First-principles data

formula & space group & system & functional & result \\
\hline
C15 GdIr2 & - & lutetium at the gadolinium position, 1-in-8 replacement & r2SCAN & density of states within about 0.4 eV of the Fermi level 0.720 states/eV per atom; spin polarisation near the Fermi level 10.46 %; net spin moment of the cell 49.33 μB; largest spin moment on one atom 6.842 μB \\
Ir4Cu3O12 & Im-3 & - & optB88-vdW & density of states within about 0.4 eV of the Fermi level 0.786 states/eV per atom \\